First-principles data

| Crystal | Space group | Case | Theory | Result |
|---|---|---|---|---|
| Y2Pt2O7 | Fd-3m | - | r²SCAN+rVV10 | bulk modulus 217 GPa |
| Au2CdSn | P21/m | (1 0 -1) face | r2SCAN | work function 4.29 eV |
| Ba2Ti11O24 | P-1 | (110) surface | r2SCAN | surface energy 0.72 J/m2 |
| Sr7PbW16O48 | C2/m | - | r²SCAN+U | bulk modulus 98 GPa |
| Sr7Nb6O21 | R-3 | He_{i} | r2SCAN | binding energy of one added He atom -1.37 eV; volume that one added He atom takes up 5.3 Å³; change of the cell's net moment with one He atom added 0.00 μB |
| RbCuO | I4/mmm | - | an optimally tuned hybrid (PBE-based, with a spin-orbit correction) | calculated excess of the least direct gap over the band gap, by the optimally tuned hybrid 0.00 eV |
| Pt3SnBi2 | Cmcm | (1 1 0) face, slab: large | RPBE | adsorption energy of O by RPBE 1.19 eV; adsorption energy of OH by RPBE 0.05 eV; adsorption energy of O less that of OH by RPBE 1.14 eV |
| Cd5OS4 | I-4 | - | DD-RSH-CAM with spin-orbit coupling | calculated band gap 2.26 eV |